Computed values

According to HSE, HfCrAg [#129] (remark: without LO-TO splitting) has a highest optical phonon frequency at Γ of 367 cm-1.

According to GGA-PBEsol, SrNiF₆ [#166] (P = 12 GPa) (remark: without LO-TO splitting) has a highest optical phonon frequency at Γ of 674 cm-1.

At the r²SCAN level, PbHg3ZnTe5 [R3m] (on the lattice of CdHg3ZnTe5) (remark: without LO-TO splitting) shows a highest optical phonon frequency at Γ of 188 cm-1.

According to PET-OMAD-S (machine-learned potential), Ga4PAs2Sb [R3m] (remark: without LO-TO splitting) has a highest optical phonon frequency at Γ of 348 cm-1.

At the r²SCAN level, V₅Pt₃ [#115] (remark: without LO-TO splitting) shows a highest optical phonon frequency at Γ of 295 cm-1.

At the HSE level, Li₂LaInO₄ [#121] (remark: without LO-TO splitting) shows a highest optical phonon frequency at Γ of 556 cm-1.

According to GGA-PBEsol, Ga2AlBN4 [P-42m] (remark: without LO-TO splitting) has a highest optical phonon frequency at Γ of 752 cm-1.

At the r²SCAN level, InAu₂AsTe₄ [#1] (remark: without LO-TO splitting) shows a highest optical phonon frequency at Γ of 194 cm-1.

At the PET-OMAD-S (machine-learned potential) level, Y₃Ag₂In [#123] (remark: without LO-TO splitting) shows a highest optical phonon frequency at Γ of 151 cm-1.

According to GGA-PBEsol, Sn₅Pb₄Si [#160] (remark: without LO-TO splitting) has a highest optical phonon frequency at Γ of 300 cm-1.

According to PET-OMAD-S (machine-learned potential), PbGe₅ [#186] (remark: without LO-TO splitting) has a highest optical phonon frequency at Γ of 255 cm-1.

At the B3LYP level, AlGa3Se6 [P1] (on the lattice of AlGa3S6) (remark: without LO-TO splitting) shows a highest optical phonon frequency at Γ of 419 cm-1.

According to rVV10, NbReMo₂Se₈ [#25] (+3% (010) biaxial strain, out-of-plane dimension fixed) (remark: without LO-TO splitting) has a highest optical phonon frequency at Γ of 290 cm-1.

According to GGA-PBEsol, Cu₂In [#63] (remark: without LO-TO splitting) has a highest optical phonon frequency at Γ of 221 cm-1.

At the GGA-PBEsol level, SrTiF6 [R-3m] (remark: without LO-TO splitting) shows a highest optical phonon frequency at Γ of 619 cm-1.

According to GGA-PBEsol, Mg4InSn [P4/mmm] (remark: without LO-TO splitting) has a highest optical phonon frequency at Γ of 232 cm-1.